| crystal | space group | system | method | remark | result |
|---|---|---|---|---|---|
| InSn₂ | C2/m | - | DFT-PBEsol | - | density of states within about 0.2 eV of the Fermi level 0.514 states/eV per atom; mean Fermi velocity 10.91 10⁵ m/s; Drude plasma energy (mean over directions) 9.806 eV; resistivity times mean free path, ρλ (mean over directions) 7.229 10⁻¹⁶ Ω m² |
| Hf₂Zr₂CN₃ | Pmm2 | on the lattice of Hf2Ti2CN3 | hybrid DFT (HSE06) | - | density of states within about 0.2 eV of the Fermi level 0.225 states/eV per atom |
| cobalt monoboride | P6₃/mmc | on the lattice of IrB | r²SCAN+SOC | doubtful: the run may have ended in a false, metastable or unconverged electronic or spin state | density of states within about 0.2 eV of the Fermi level 0.878 states/eV per atom; largest spin moment on one atom 1.059 μB |
| TlAlO₂ | P6₃/mmc | - | vdW-DF2 | - | density of states within about 0.2 eV of the Fermi level 0.209 states/eV per atom |
| LaYCu2Si2 | P-3m1 | - | DFT-PBEsol | - | density of states within about 0.2 eV of the Fermi level 0.358 states/eV per atom; shear modulus (Hill average) 58.36 GPa; Young's modulus (Hill average) 145.8 GPa; elastic constant C11 200.1 GPa; elastic constant C12 52.80 GPa; elastic constant C13 69.90 GPa |
| PbIn₂S₂Te₂ | R3m | - | r²SCAN+rVV10 | - | density of states within about 0.2 eV of the Fermi level 0.294 states/eV per atom |
| Ni2AuSi | P4/mmm | - | DFT (r2SCAN) | - | density of states within about 0.2 eV of the Fermi level 0.709 states/eV per atom; mean Fermi velocity 3.368 10⁵ m/s; Drude plasma energy (mean over directions) 4.665 eV; Drude plasma energy (in the basal plane) 4.920 eV; Drude plasma energy (along c) 4.108 eV; resistivity times mean free path, ρλ (mean over directions) 9.379 10⁻¹⁶ Ω m² |
| MgHfZrPd | P4mm | - | r²SCAN+SOC | - | density of states within about 0.2 eV of the Fermi level 0.518 states/eV per atom; mean Fermi velocity 4.776 10⁵ m/s |
| Ti2Au2CuZnAl2 | P-4m2 | on the lattice of Sc2Au2CuZnAl2 | GAM | - | density of states within about 0.2 eV of the Fermi level 0.831 states/eV per atom |
| OsPt₄ | I4/m | - | mBEEF | - | density of states within about 0.2 eV of the Fermi level 0.892 states/eV per atom |
| TaTi₂SiC₄ | P3m1 | -0.8% uniaxial strain along [0001] | OFR2 | - | density of states within about 0.2 eV of the Fermi level 0.271 states/eV per atom; energy relative to the unstrained cell 0.596 meV/atom; uniaxial stress, positive in tension -1.657 GPa |
| LuB₂C₂ | P4/mbm | - | SCAN | - | density of states within about 0.2 eV of the Fermi level 0.155 states/eV per atom |
| epsilon-Cu3Sn | Pmmn | -2.4% biaxial strain in the (010) plane | DFT-PBEsol | - | density of states within about 0.2 eV of the Fermi level 0.250 states/eV per atom; energy relative to the unstrained cell 8.312 meV/atom; mean in-plane stress, positive in tension -4.246 GPa |
| Ti2W | I4/mmm | +3% biaxial strain in the (001) plane | HISS | - | density of states within about 0.2 eV of the Fermi level 1.089 states/eV per atom; mean Fermi velocity 3.308 10⁵ m/s; energy relative to the unstrained cell 16.99 meV/atom; mean in-plane stress, positive in tension 5.242 GPa |
| CuBiOTe | P4/nmm | +0.75% uniaxial strain along [100] | v2-sregTM | - | density of states within about 0.2 eV of the Fermi level 0.078 states/eV per atom |
| Co4HfNbSi4 | Cmmm | +2.4% uniaxial strain along [100] | DFT-PBEsol | - | density of states within about 0.2 eV of the Fermi level 0.526 states/eV per atom; energy relative to the unstrained cell 7.245 meV/atom; uniaxial stress, positive in tension 7.244 GPa |
| YAu₂Cd | Fm3̄m | - | rev-vdW-DF2 | - | density of states within about 0.2 eV of the Fermi level 0.524 states/eV per atom; mean Fermi velocity 7.330 10⁵ m/s |
| TiHfZr2 | P4/mmm | - | HISS+SOC | - | density of states within about 0.2 eV of the Fermi level 1.151 states/eV per atom; mean Fermi velocity 4.118 10⁵ m/s |
| MoSSe | P2₁/m | - | r²SCAN+SOC | - | density of states within about 0.2 eV of the Fermi level 0.188 states/eV per atom |
| ordered MoSe₀.₅Te₁.₅ | Pm | +3% uniaxial strain along [100] | r²SCAN+rVV10 | - | density of states within about 0.2 eV of the Fermi level 0.309 states/eV per atom; energy relative to the unstrained cell 7.740 meV/atom; uniaxial stress, positive in tension 3.288 GPa |
| CSi₅ | Imm2 | - | DFT-PBEsol | - | density of states within about 0.2 eV of the Fermi level 0.081 states/eV per atom |
| Zr4InC2Se | P-6m2 | - | DFT (r2SCAN) | - | density of states within about 0.2 eV of the Fermi level 0.199 states/eV per atom |
| Pd3Bi | Pmmn | on the lattice of Pd3Sn | DFT (r2SCAN) | - | density of states within about 0.2 eV of the Fermi level 0.512 states/eV per atom |
| vanadium diantimonide | I4/mcm | -2% biaxial strain in the (110) plane | WC | - | density of states within about 0.2 eV of the Fermi level 0.820 states/eV per atom |
| TiIrAl | P6̄2m | - | hybrid DFT (HSE06) | - | density of states within about 0.2 eV of the Fermi level 0.055 states/eV per atom |
| ordered SrMg₀.₅Zn₀.₅ | R3m | - | r²SCAN+SOC | - | density of states within about 0.2 eV of the Fermi level 0.965 states/eV per atom; mean Fermi velocity 4.305 10⁵ m/s |
| Hf₄CN₂ | I4̄m2 | - | hybrid DFT (HSE06) | - | density of states within about 0.2 eV of the Fermi level 0.467 states/eV per atom |
| Y₂ScCu | P4mm | - | DFT (LDA) | - | density of states within about 0.2 eV of the Fermi level 1.287 states/eV per atom; mean Fermi velocity 2.598 10⁵ m/s |
| WC-type zirconium monotelluride | - | +1.5% uniaxial strain along [11-20] | hybrid DFT (HSE06) | - | density of states within about 0.2 eV of the Fermi level 0.098 states/eV per atom; energy relative to the unstrained cell 1.626 meV/atom; uniaxial stress, positive in tension 1.457 GPa |
| HfTaNbC₂ | Imm2 | +1% biaxial strain in the (001) plane | hybrid DFT (HSE06) | - | density of states within about 0.2 eV of the Fermi level 0.250 states/eV per atom; energy relative to the unstrained cell 5.011 meV/atom; mean in-plane stress, positive in tension 5.477 GPa |
| Lu₂SbO₂ | I4/mmm | - | DFT-PBEsol | - | density of states within about 0.2 eV of the Fermi level 0.119 states/eV per atom; Drude plasma energy (mean over directions) 4.889 eV; Drude plasma energy (in the basal plane) 5.981 eV; Drude plasma energy (along c) 0.385 eV; resistivity times mean free path, ρλ (mean over directions) 23.98 10⁻¹⁶ Ω m²; resistivity times mean free path, ρλ (in the basal plane) 16.02 10⁻¹⁶ Ω m² |
| Ti₄Mo | R3̄m | - | DFT (r2SCAN) | - | density of states within about 0.2 eV of the Fermi level 0.976 states/eV per atom; Drude plasma energy (mean over directions) 3.475 eV; Drude plasma energy (in the basal plane) 3.391 eV; Drude plasma energy (along c) 3.638 eV; resistivity times mean free path, ρλ (mean over directions) 13.92 10⁻¹⁶ Ω m²; resistivity times mean free path, ρλ (in the basal plane) 13.74 10⁻¹⁶ Ω m² |